DFT results

Crystal & Space group & Case & Theory & Remark & Result \\
\hline
amorphous In-Ga oxide (In:Ga = 1:2) & - & O atom (neighbours Ga at 1.79 Å (which has 4 O), Ga at 1.89 Å (5 O), Ga at 2.00 Å (6 O)), defect-free, quenched sample 2, 1 eV broadening, energy scale calibrated to ZnO's measured peak & r²SCAN with a full core hole & such values missed their lab check; a learned potential made the glass & O K-edge absorption onset at a cross section of 0.25 Mb 532.64 eV; centroid energy of the O K-edge absorption spectrum between 528 and 548 eV 538.81 eV; 1st peak energy in O K-XANES (of 3 peaks) 534.8 eV; energy position of oxygen K-edge XANES peak 2 of 3 538.2 eV; O K-edge absorption peak energy (3rd of 3 peaks) 541.1 eV \\
a-Si3N4 slab carrying 4.3 F and 4.3 NH per nm² of surface & - & etch step (*N)2(*NH)SiF + HF(g) → (*N)(*NH)SiF2 + *NH (HF breaking the Si-N back bond (to *N)), Si site with initial bond lengths Si-F 1.59 Å and Si-N 1.69, 1.80, 1.84 Å, breaking the 1.80 Å bond, 1.16 nm² cell & r²SCAN+rVV10 & not checked against measurements; a ligand bridges two atoms, which the equation doesn't show; its edge-sharing tetrahedra may be unusually reactive; one patch of a glass that a learned potential made; one site of one small amorphous model; the surface is metastable, as it has a lower form & relative energy of the product (separated reactants = 0) -0.38 eV \\
zinc-blende AlSb & - & substitutional Cl on the Sb site (ClSb), 1×10²⁰ cm⁻³ neutral defects, chlorine relaxed off-site into a vacancy–interstitial-like configuration & PBEsol (partly with r²SCAN force constants) + T-matrix and Boltzmann transport & the same calculation in r2SCAN missed its lab check; rough, as a distortion around the defect is nearly unstable & relative reduction in κph (300 K) 68 %; increase in thermal resistivity at 300 K 51 m K/kW \\
cubic ZrN & #225 & interstitial B atom (B_i), B replaces N and the displaced N goes off-lattice (lowest-energy site), 1 N neighbours, vs. α-rhombohedral B & r²SCAN & not checked against measurements & solution energy without ZPE correction 3.53 eV \\
amorphous Ga-Zn oxide (Ga:Zn = 1:1) & - & Zn atom (bonded to 4 O; to 3 O without the defect; 3.58 Å from the defect) at an O vacancy holding one H (charge -1; as H on metal; the missing O was bonded to 2 Ga and 1 Zn; nearest metals Ga at 1.2 Å, Ga at 1.7 Å, Zn at 2.7 Å, Ga at 3.5 Å and Zn at 3.6 Å) & r²SCAN & not checked against measurements; a learned potential made the glass; metals trap two of the electrons; without the cell's charged background, about 0.2 eV higher per unit of positive charge; with the core hole its sign may differ & initial-state chemical shift of the Zn 1s binding energy from its mean in the defect-free film 0.19 eV; initial-state Zn 1s core-level shift (CLS) from the same atom's binding energy in the pristine structure -0.51 eV \\
cubic Y2O3 & Ia-3 & Sc on Y's site, in its lowest form at each charge & HSE & not checked against measurements & algebraically smallest eigenvalue of Pij, the elastic dipole tensor, in the 0 charge state (positive if the crystal expands) -7.9 eV; intermediate principal elastic dipole component, charge 0 (sign convention: positive = expansive) -7.9 eV; P1 in the 0 charge state (elastic dipole principal values ordered P1 ≥ P2 ≥ P3, positive for dilatation of the crystal) -5.8 eV \\
zinc-blende ZnSe & F-43m & Mo on Zn's site & HSE & - & distance between Mo and its nearest neighbor Se in the +2 charge state 2.44 angstrom; Δr(Mo) from the lattice site, q = +2 0.07 angstrom \\
self-trapped holes (a peroxide at charge +2) in amorphous Ga-Zn oxide (Ga:Zn = 1:5) & - & on atoms within a few Å of an O site at the top of the valence band, originally bonded to Zn at 1.90 Å, Zn at 1.98 Å, Zn at 1.98 Å, Zn at 2.01 Å & HSE & a learned potential made the glass; not checked against measurements, and a related check on crystals missed; a single hole may be bound too weakly; one site in one model; includes a lasting rearrangement of the glass & correlation energy U -1.02 eV \\
amorphous form of InGaZnO4 & - & hydroxyl's O at interstitial H (charge +1) & r²SCAN with half a core hole & such values missed their lab check; a learned potential made the glass; some sites aren't minima in HSE06; some sites include a lasting rearrangement of the glass & mean O K-edge absorption onset over 66 sites (cross-section threshold 0.25 Mb, 1 eV broadening, calibrated to the measured ZnO peak) 533.67 eV; lowest site-resolved O K-edge NEXAFS onset (66 sites, threshold of 0.25 Mb, spectra broadened by 1 eV and calibrated to the experimental peak of ZnO) 532.25 eV; maximum O K-edge absorption onset over 66 sites (cross-section threshold 0.25 Mb, 1 eV broadening, calibrated to the measured ZnO peak) 534.78 eV; 1σ scatter of the O K-edge XAS onset over 66 sites 0.48 eV \\
2H-AlN & - & substitutional Hf on the Al site next to substitutional Mg on the Al site (HfAl–MgAl), most favourable atomic arrangement for each defect charge & r²SCAN & not checked against measurements & algebraically smallest eigenvalue of Pij, the elastic dipole tensor, in the 0 charge state (positive if the crystal expands) 10.1 eV; intermediate principal elastic dipole component, charge 0 (sign convention: positive = expansive) 18.6 eV; P1 in the 0 charge state (elastic dipole principal values ordered P1 ≥ P2 ≥ P3, positive for dilatation of the crystal) 19.9 eV \\
initially bare Nb(110), after adsorbing 1.1 O per nm² & - & 0.92 nm² cell & r²SCAN+rVV10 & this method missed its lab check on level shifts & vacuum level relative to the Fermi level 4.60 eV; Φ(modified) − Φ(unmodified) -0.09 eV \\
the Pd adatom on Si-terminated MnP-type PdSi(100) & - & ideal cut & RPBE + transition-state theory with r²SCAN vibrations & the same calculation in r2SCAN missed its lab check on pure metals' adatoms; its lowest form is Pd on Si's site plus Si adatom; a lower path may exist; a lower form of the defect may exist; may not be converged with the cell's size; another, rearranged cut of this plane is lower; this ideal face wouldn't be stable in equilibrium & log10[Dd (cm²/s)] across [010] at T = 300 °C -6.2; common logarithm of the surface mass-transport product δD (cm³/s) across [010] in stoichiometric material at 100 °C -22.2; common logarithm of the surface mass-transport product δD (cm³/s) across [010] in stoichiometric material at 300 °C -18.1; common logarithm of the surface mass-transport product δD (cm³/s) across [010] in stoichiometric material at 400 °C -17.0 \\